Np2Rh2Sn (P4/mbm) (+2% uniaxial strain along [001]) was studied in DFT (PBEsol), where its electronic density of states near the Fermi level (within about 0.2 eV) equals 2.745 states/eV per atom, its spin polarization near the Fermi level equals 79.14 %, its largest on-site spin moment equals 3.346 μ_B, its strain energy equals 1.676 meV atom⁻¹ and its stress along the uniaxial loading direction (positive for tension) equals 1.231 GPa.